## shorted FeCAP made of (001)-oriented Pca21 Hf0.5Zr0.5O2 and Mo(110) electrodes, 8 cation monolayers, chemically ordered alloy, epitaxially strained bcc Mo, ideal abrupt monodomain, nonpolar reference cubic fluorite, P up from the bottom to the top electrode, single interstitial H between cation planes 5 and 6 (from the bottom), one per 79 Å² of cell area, charge-neutral, planes counted from the interface P points away from (the bottom)
r²SCAN+rVV10 results
remark: not checked against measurements
layer-resolved defect-induced band shift vs. E_F (cation layer 1): -0.06 eV
layer-resolved defect-induced band shift vs. E_F (cation layer 2): -0.14 eV
layer-resolved defect-induced band shift vs. E_F (cation layer 3): -0.21 eV
layer-resolved defect-induced band shift vs. E_F (cation layer 4): -0.29 eV
layer-resolved defect-induced band shift vs. E_F (cation layer 5): -0.36 eV
layer-resolved defect-induced band shift vs. E_F (cation layer 6): -0.24 eV

## a shorted capacitor of wurtzite Al0.67Sc0.33N (0001) between Mo(110) electrodes, 8 cation planes thick, ordered alloy with zigzag chains of the rarer cation, bcc Mo strained to fit the film, abrupt single-domain model, polarized from bottom to top, with one N vacancy in the layer of cation plane 5 from the bottom, one per 83 Å², neutral cell, planes counted from the interface that the polarization points away from
r²SCAN+rVV10 results
remark: not checked against measurements
layer-resolved defect-induced band shift vs. E_F (cation layer 1): -0.04 eV
layer-resolved defect-induced band shift vs. E_F (cation layer 2): -0.18 eV
layer-resolved defect-induced band shift vs. E_F (cation layer 3): -0.30 eV
layer-resolved defect-induced band shift vs. E_F (cation layer 4): -0.39 eV
layer-resolved defect-induced band shift vs. E_F (cation layer 5): -0.57 eV
layer-resolved defect-induced band shift vs. E_F (cation layer 6): -0.33 eV

## short-circuited NiSi2(110)/HfO2(001)/NiSi2(110) capacitor with a ferroelectric Pca2_1 film, 8 cation planes thick, fluorite-type NiSi2 strained to fit the film, abrupt single-domain model, polarization counted from cubic fluorite, polarized from bottom to top, with one O moved from the film's outermost layer into the electrode at the bottom interface, one per 79 Å², neutral cell, planes counted from the interface that the polarization points away from
r²SCAN+rVV10 results
remark: not checked against measurements
layer-resolved defect-induced band shift vs. E_F (cation layer 1): 0.12 eV
layer-resolved defect-induced band shift vs. E_F (cation layer 2): 0.05 eV
layer-resolved defect-induced band shift vs. E_F (cation layer 3): 0.05 eV
layer-resolved defect-induced band shift vs. E_F (cation layer 4): 0.03 eV
layer-resolved defect-induced band shift vs. E_F (cation layer 5): 0.03 eV
layer-resolved defect-induced band shift vs. E_F (cation layer 6): 0.02 eV